| crystal | space group | method | D(E) averaged from about 0.4 eV below to about 0.4 eV above E$_{F}$ [states/eV per atom] | G$_{H}$ [GPa] | aggregate Young's modulus Y (VRH) [GPa] | Γ-point frequency of the computational cell's topmost phonon branch [cm⁻¹] | isotropic Poisson ratio (VRH) | polycrystalline longitudinal sound velocity [km/s] |
|---|---|---|---|---|---|---|---|---|
| CrNb$_{5}$ | Cmmm, No. 65 | DFT-PBEsol | 1.247 | 33.06 | 93.73 | 247.3 | 0.417 | 5.191 |